DFT results

clean silicon (001) surface with a 2×1 reconstruction, reaction PH2C(CH3)3(g) → PH2* + C(CH3)3* (dissociative adsorption; the two halves go to the two atoms of one dimer) at whichever two nearby dimer atoms give the lowest path (bare Si and bare Si), lateral cell area of 2.36 nm²; RPBE//r2SCAN+rVV10 (remark: not checked against measurements); precursor-state adsorption energy before reaction (negative = bound): -0.85 eV; E$_{rxn}$ (product vs. separated reactants): -1.59 eV